Simulation summary

## scandium niobate [Pnc2], Sc_i defect
HSE06 results
remark: further charges may be stable
ε(0/3+) − E_v: 3.95 eV
E_c − ε(0/3+): 0.97 eV

## Mn2Ge [P63/mmc], dilute Ba solute
r²SCAN results
remark: it replaces Mn; with a chemical potential of -0.09 eV for the replaced atom
solution energy relative to the elemental solute: 3.28 eV